Calculated properties

Within AM05, cubic ZnY3C (Pm-3m) is found to have a formation energy of -0.25 eV per atom.

Within DFT (LDA), Y2AsTe (R-3m) is found to have a formation energy of -1.65 eV per atom.